Simulation summary

Cr3Te2Se2 (space group C2/m) by PBE → formation energy -0.3 eV/atom